Within HSE, a substitutional tin impurity at the aluminum site (SnAl) (site 4 of 4) in trigonal intermetallic WMoCuAl₉ (P312) (site fraction 1/27) is found to have a substitution energy E_sub of 0.82 eV.
Within MACE-MPA-0+D3(BJ) (machine-learned potential), Ge substituting for Al (site 2 of 3) in ScGa3Al3N7 (Cm) (1 in 9) is found to have a substitution energy E_sub of 2.36 eV.
Hf substituting for Ti in TiRhCu4 (F-43m) (1 in 4) was studied in N12, where its substitution energy E_sub equals -0.67 eV.
Within BEEF-vdW, Cd substituting for Sn (site 5 of 5) in Zr4NbNi5Sn5 (R3m) (1 in 15) (remark: doubtful: it includes the strain energy of another functional's geometry) is found to have a substitution energy E_sub of 1.48 eV.